First-principles data

Q: What does HSE06 give for Cu3TaTe3S in R3m, #160?
A: The calculated band gap is 1.67 eV.

Task: estimate the HSEsol result for Ag8In8PTe7Se8 in C2, #5.
Answer: calculated band gap 0.00 eV

Task: estimate the DD-r²SCANH with spin-orbit coupling result for Ba6HfO8 in Fm-3m.
Answer: calculated band gap 4.76 eV

Q: What does an optimally tuned hybrid with spin-orbit coupling give for Cs3W2N5 in I41?
A: The calculated band gap is 3.18 eV.

Q: What does HSE06+D3 give for scheelite-type BaWO4?
A: The calculated band gap is 6.41 eV.

Q: What does HSE06+D3 give for SrGeTeO6 in P312, #149?
A: The calculated band gap is 5.40 eV.

Q: What does G0W0 with spin-orbit coupling give for wurtzite-derived Mg2SbN3 in Cmc21?
A: The calculated band gap is 3.09 eV.

Task: estimate the HSE06 result for Mg2TeSe in R3m, #160.
Answer: calculated band gap 2.63 eV

Task: estimate the r²SCAN result for Y2Ru2Si in C2/c.
Answer: calculated band gap 0.00 eV

Q: What does r²SCAN give for Ti5Mn4In in P4/mmm, #123?
A: The calculated band gap is 0.00 eV.

Task: estimate the r²SCAN+rVV10 result for Bi2O2Te in I4/mmm, #139.
Answer: calculated band gap 0.15 eV

Q: What does G0W0 with spin-orbit coupling give for Ag2MgSnS4 in Pc?
A: The calculated band gap is 2.27 eV.